Computed values

* Pb₂SeTe (P2/m), ordered, space group P4/mmm: GFN1-xTB (tight binding) energy relative to the Pm order 51.29 meV/atom
* chromium diantimonide (Pnnm): revPBE density of states within about 0.2 eV of the Fermi level 0.541 states/eV per atom, spin polarisation near the Fermi level -89.83 %, largest spin moment on one atom 2.065 μB [experiment: ordered moment 1.94 μB (marcasite/loellingite type, for Cr, 4 K, neutron diffraction)]
* CuSnAl₂S₅ (P3m1), under 8 GPa: r²SCAN+rVV10 density of states within about 0.2 eV of the Fermi level 0.311 states/eV per atom
* Si₃Ge₅ (Pm): PET-OMat-S (machine-learned potential) volume 22.4 Å³ per atom
* TiMoN₂ (P3̄m1): LDA volume 9.5 Å³ per atom
* Zn2GaSi (Fm-3m), at 12 GPa: PET-OMat-S (machine-learned potential) volume 14.6 Å³ per atom
* beta-silicon nitride, +0.5% biaxial strain parallel to (101̄0): PBEsol mean electron effective mass 0.50 electron masses [experiment: Si3N4 (amorphous): electron mass 0.5 m_e (film, approximate value)]
* Sc2GaAlN4 (Cm): PBE calculated smallest direct gap 1.519 eV
* buetschliite (K₂CaC₂O₆), (0001) biaxial strain, ε∥ = -1.5%, ε⊥ = 0: LDA mean electron effective mass 1.01 electron masses
* VMo2CrN4 (P-3m1): PBE (remark: doubtful: it includes the strain energy of another functional's geometry) formation energy -0.59 eV per atom
* Ti₂Te₂P, two-dimensional (2D) nanosheet: WC work function 5.00 eV
* MnFeSeTe (Pmm2): r²SCAN+rVV10 density of states within about 0.2 eV of the Fermi level 0.546 states/eV per atom, mean Fermi velocity 3.490 10⁵ m/s, spin polarisation near the Fermi level 2.63 %, largest spin moment on one atom 2.866 μB